CdAsP (I212121), temperature: 600, bands: hse06, carriers: holes, doping: 19
functional: perturbation theory (r2SCAN)
optical dielectric constant (AMSET input): 11.0

PbLaInTe₃ (Imm2, no. 44), temperature: 600, bands: hse06, carriers: holes, doping: 19
functional: perturbation theory (r2SCAN)
optical dielectric constant (AMSET input): 14.7

RuP4 (C2/c), temperature: 600, bands: hse06, carriers: holes, doping: 19
functional: perturbation theory (r2SCAN)
optical dielectric constant (AMSET input): 15.7

B2O3 (Pbca), temperature: 300, bands: hse06, carriers: electrons, doping: 19
functional: perturbation theory (r2SCAN)
optical dielectric constant (AMSET input): 2.9